DFT results

a regular Si-O bond near the interface of amorphous HfO2 on amorphous SiO2 (model 2), 0.7 Å into the amorphous SiO2 from interface 1, total charge 0, reaction: Si-O + H2 → Si-H + H-O | r2SCAN+rVV10 + transition-state theory with a kT/h prefactor (remark: one path at one site in one model; an end point may not be fully relaxed; may include a change elsewhere in the stack; not checked against measurements) | log10 of the zero-point-corrected forward rate per second (at 125 °C): -22.4 | log10 of the zero-point-corrected forward rate per second (at 400 °C): -7.8 | log10 of the zero-point-corrected reverse rate per second (at 125 °C): 6.3 | log10 of the zero-point-corrected reverse rate per second (at 400 °C): 9.3
dangling bond of Ge3≡Ge• type near the Ge(001)/Al2O3 interface, 0.7 Å into the Ge from interface 1, the upper (001) face of Ge against Al2O3, total charge 0, reaction: Ge• + NH3 → Ge-NH2 + H | r2SCAN + transition-state theory with a kT/h prefactor (remark: one path at one site in one model; the bonds that change differ from those named; the released atom ends up bonded, not free; a carrier stays in the bands, so the reacting atoms have another charge; not checked against measurements) | log10 of the zero-point-corrected forward rate per second (at 125 °C): -3.0 | log10 of the zero-point-corrected forward rate per second (at 400 °C): 3.7 | log10 of the zero-point-corrected reverse rate per second (at 125 °C): -8.1 | log10 of the zero-point-corrected reverse rate per second (at 400 °C): 0.7
regular Hf–O bond near the HfSiO4/Si(001) interface, 1.4 Å into the amorphous HfSiO4 from interface 1, the upper (001) face of Si against HfSiO4, total charge 0, reaction: Hf-O + H2O → Hf-OH + H-O | r2SCAN + transition-state theory with a kT/h prefactor (remark: one path at one site in one model; the bonds that change differ from those named; not checked against measurements) | log10 of the zero-point-corrected forward rate per second (at 125 °C): -8.8 | log10 of the zero-point-corrected forward rate per second (at 400 °C): 0.3 | log10 of the zero-point-corrected reverse rate per second (at 125 °C): 6.8 | log10 of the zero-point-corrected reverse rate per second (at 400 °C): 9.5
O vacancy close to the SiO2/Si0.5Ge0.5(001) interface, with unstrained Si0.5Ge0.5, 0.1 Å into the Si0.5Ge0.5 from interface 1, total charge 0, reaction: Si-Si + H2 → Si-H + H-Si | r2SCAN+rVV10 + transition-state theory with a kT/h prefactor (remark: one path at one site in one model; the reactants have a lower arrangement; not checked against measurements) | log10 of the zero-point-corrected forward rate per second (at 125 °C): -4.5 | log10 of the zero-point-corrected forward rate per second (at 400 °C): 2.9
near-interface Si dangling bond with two O and one Si back-bonds at SiO2 on Si(001) (model 2), 0.9 Å into the amorphous SiO2 from interface 1, total charge 0, reaction: Si-H + H2S → Si-SH + H2 | HISS + transition-state theory with a kT/h prefactor (remark: one path at one site in one model; not checked against measurements) | log10 of the zero-point-corrected forward rate per second (at 125 °C): -10.6 | log10 of the zero-point-corrected forward rate per second (at 400 °C): -0.7 | log10 of the zero-point-corrected reverse rate per second (at 125 °C): -5.6 | log10 of the zero-point-corrected reverse rate per second (at 400 °C): 2.2
Ge dangling bond back-bonded to three O atoms near the GeO2/Ge(001) interface, 3.7 Å into the amorphous GeO2 from interface 2, total charge 0, reaction: Ge-H + HCl → Ge-Cl + H2 | r2SCAN + transition-state theory with a kT/h prefactor (remark: one path at one site in one model; an end point may not be fully relaxed; the reactants have a lower arrangement; not checked against measurements) | log10 of the zero-point-corrected forward rate per second (at 125 °C): -15.9 | log10 of the zero-point-corrected forward rate per second (at 400 °C): -3.9
O vacancy near the interface of SiO2 on Si-strained Si0.75Ge0.25(001), 0.1 Å into the amorphous SiO2 from interface 1, total charge +1, reaction: Si-H-Si → Si-Si + H on a nearby anion | r2SCAN + transition-state theory with a kT/h prefactor (remark: one path at one site in one model; more than one step, with one saddle converged; not checked against measurements) | log10 of the zero-point-corrected forward rate per second (at 125 °C): -9.5 | log10 of the zero-point-corrected forward rate per second (at 400 °C): -0.1 | log10 of the zero-point-corrected reverse rate per second (at 125 °C): 2.1 | log10 of the zero-point-corrected reverse rate per second (at 400 °C): 6.7
regular Al–O bond near the a-Al2O3/β-Ga2O3(-201) interface, 1.1 Å into the amorphous Al2O3 from interface 2, total charge 0, reaction: Al-O + H2 → Al-H + H-O | HSE06 + transition-state theory with a kT/h prefactor (remark: one path at one site in one model; not checked against measurements) | log10 of the zero-point-corrected forward rate per second (at 125 °C): -1.3 | log10 of the zero-point-corrected forward rate per second (at 400 °C): 4.8
Ge_2Si≡Ge• centre near the interface of SiO2 on relaxed Si0.25Ge0.75(001), 0.5 Å into the Si0.25Ge0.75 from interface 2, total charge 0, reaction: Ge• + HF → Ge-F + H | r2SCAN+rVV10 + transition-state theory with a kT/h prefactor (remark: one path at one site in one model; a route with other bond changes is lower; not checked against measurements) | log10 of the zero-point-corrected forward rate per second (at 125 °C): -6.8 | log10 of the zero-point-corrected forward rate per second (at 400 °C): 1.5 | log10 of the zero-point-corrected reverse rate per second (at 125 °C): 7.8 | log10 of the zero-point-corrected reverse rate per second (at 400 °C): 10.1
Ga dangling bond back-bonded to three N atoms near the HfO2/GaN(0001) interface, 0.7 Å into the GaN from interface 1, the Ga face, (0001), of GaN against HfO2, total charge 0, reaction: Ga-H + HF → Ga-F + H2 | RPBE + transition-state theory with a kT/h prefactor (remark: one path at one site in one model; not checked against measurements) | log10 of the zero-point-corrected forward rate per second (at 125 °C): 4.4 | log10 of the zero-point-corrected forward rate per second (at 400 °C): 8.1 | log10 of the zero-point-corrected reverse rate per second (at 125 °C): -1.5 | log10 of the zero-point-corrected reverse rate per second (at 400 °C): 4.6